Calculated properties

Nb₃Te₄ [P6₃/m], lead substituting for niobium, on 1 of 12 sublattice sites by PET-OMat-S (machine-learned potential) -> substitution energy E_sub 2.25 eV
Rb₂Cs₂OBr₂ [I4/mmm] by hybrid DFT (HSE06) -> mean atomic volume 39.9 Å³/atom
Pb2CdS3 [Imm2], (100) surface, 8.4 Å film by DFT (r2SCAN) -> electron affinity χ 3.40 eV
InAgAuPd [I4̄m2], (100) face, 6.2 Å slab by r2SCAN+SOC (remark: doubtful: it includes the strain energy of another functional's geometry) -> surface energy 1.04 J m⁻²
HNiOCl [R3m], (010) face, 9.7 Å slab by TASK -> maximum atom-resolved spin moment 1.661 μB
Al₂Zn₁₃ [R3̄m] by DFT (r2SCAN) -> unit cell dimension a 7.083 Å, c-axis lattice parameter 17.21 Å
ZrGe [Pnma], Si substituting for Ge, 1 in 16 by hybrid DFT (HSE06) -> electronic density of states near the Fermi level (within about 0.4 eV) 0.232 states/eV per atom
AlCoCl₆, neutral cobalt vacancy in a sheet, 32-site supercell by r2SCAN+rVV10 -> cell spin magnetic moment 3 μB, maximum atom-resolved spin moment 0.247 μB
MoWTi₂Te₈ [P6̄m2] by DFT (LDA) -> electronic density of states near the Fermi level (within about 0.4 eV) 0.415 states/eV per atom
wurtzite-stannite SnHgAg₂Se₄, tellurium substituting for silver, on 1 of 8 sublattice sites by hybrid DFT (HSE06) -> calculated widest band gap in the vicinity of the Fermi level 0.683 eV, calculated occupied-unoccupied gap 0.683 eV, cell spin magnetic moment 1 μB, maximum atom-resolved spin moment 0.487 μB
BiTl₂ScS₄ [P2/m] by hybrid DFT (HSE06) -> calculated widest band gap in the vicinity of the Fermi level 1.191 eV, calculated occupied-unoccupied gap 1.191 eV
CrW₂ [Cmcm] by DFT (r2SCAN) -> electronic density of states near the Fermi level (within about 0.2 eV) 0.472 states/eV per atom